Calculated properties

Calculations on CsMg₂Zn₂As₃ (space group Pmmm, #47) with DFT-PBEsol yield a directional harmonic mean hole mass ⟨1/mh*⟩⁻¹ of 0.251 m_0.

With DFT-r2SCAN, we obtain for V2Ir3Cd (space group P4/mmm) an E_f of -0.40 eV per atom.

Calculations on KMnCl3 (space group Pm-3m) (at 1 GPa) with DD-r2SCANH yield a computed bandgap energy of 6.91 eV.

With DFT-r2SCAN, we obtain for Sc2FeSn4Ge2 (space group I4/mmm) a crystallographic density Dx of 6.654 g/cm3, a mean NN distance of 2.657 Å, a cell parameter a of 4.456 Å, a unit-cell parameter c of 19.25 Å and a ⟨d⟩ from the Sn site to its 11 NNs of 2.993 Å.

Calculations on alpha-NbO2 (space group I41/a) (+1% biaxial strain in the (001) plane) with DFT-HSE06 yield a computed bandgap energy of 1.39 eV. Experimentally, unstrained NbO2 (I41/a) has a band gap of 0.88 eV.

With DFT (LDA), we obtain for TlGaSSe (space group P3m1, #156) (remark: without LO-TO splitting) a maximum zone-center phonon frequency (no LO-TO splitting) of 286 cm⁻¹.

With rev-vdW-DF2, we obtain for TaSn3S2Se6 (space group P2/m) a density of states within about 0.4 eV of the Fermi energy of 0.255 states/eV per atom.

Calculations on Co₂Mg₃ (space group P3̄m1, #164) (in the Co₂In₃ lattice) with DFT-HSE06 yield a net magnetization of 0.64 Bohr magnetons per atom.

With r2SCAN+rVV10, we obtain for Nb₄W₂CoNi (space group R3̄m, #166) ((0001) biaxial strain, ε = +2%) a density of states within about 0.2 eV of the Fermi energy of 0.804 states/eV per atom, a DOS spin polarization near EF of 3.39 % and a max. atomic spin moment ms of 1.679 μB.

With DFT-PBEsol, we obtain for Ni₇PdIn₄ (space group P6̄m2, #187) a V/N of 14.0 Å³/atom.

With HSE06+D3(BJ), we obtain for AgSbS₁₆F₆ (space group C2/c, #15) (P = 1.5 GPa) (remark: without LO-TO splitting) a maximum zone-center phonon frequency (no LO-TO splitting) of 661 cm⁻¹.

Calculations on In2Al4PSb5 (space group Cm) (-3.6% biaxial strain in the (001) plane) with DFT-PBEsol (remark: doubtful: two programs disagree under PBEsol) yield an E_strain of 28.31 meV atom⁻¹.

With DFT-PBEsol, we obtain for Mg₂Hf₇O₁₆ (space group R3̄, #148) a computed bandgap energy of 3.52 eV.

With DFT-PBEsol, we obtain for Pb₃SiO (space group Pm3̄m, #221) a lowest q = 0 optical phonon frequency ν_opt (minus sign if imaginary) of -82.15 cm⁻¹.

With DFT-r2SCAN, we obtain for rhombohedral divanadium trioxide a density of states within about 0.2 eV of the Fermi energy of 0.512 states/eV per atom, a DOS spin polarization near EF of 100 % and a max. atomic spin moment ms of 1.903 μB. In the lab, it shows an ordered moment of 1.2 μB (for V).

With DFT-r2SCAN, we obtain for Fe₅CoNi₂ (space group I4/mmm, #139) ((001) biaxial strain, ε = -1%) a density of states within about 0.2 eV of the Fermi energy of 0.525 states/eV per atom, a DOS spin polarization near EF of -51.19 % and a max. atomic spin moment ms of 2.817 μB.

Calculations on Ga₂Sc₂Se₃Te₃ (space group P2/m, #10) with DFT (LDA) yield a V/N of 25.0 Å³/atom.

Calculations on C₄Cl₂F₆Te (space group C2/c, #15) with SevenNet-0+D3(BJ) (machine-learned potential) yield an E_f of -0.82 eV per atom.

Calculations on KC₂N₂I (space group C2/m, #12) with DFT-HSE06 yield a computed Eg^dir of 6.054 eV.

Calculations on CaIr₂Ga₂ (space group P4/mbm, #127) with SCAN (remark: doubtful: it includes the strain energy of another functional's geometry) yield an E_f of -0.57 eV per atom.

Calculations on PtAg3 (space group Pm-3m) (at 8 GPa) with DFT-HSE06 yield a computed bandgap energy of 0.00 eV.

Calculations on NaHSe (sodium hydroselenide) (space group P2₁/m, #11) with DFT-HSE06 yield a V/N of 19.7 Å³/atom.

With rigid-ion Morse (force field), we obtain for SnGe₂SiO₈ (space group Cmmm, #65) (uniaxial strain ε = -1.6% along [010]) an E_strain of 3.354 meV atom⁻¹ and a uniaxial stress (tension positive) of -7.030 GPa.

With EAM (force field), we obtain for W₂MoPt (space group R3̄m, #166) a V/N of 16.8 Å³/atom.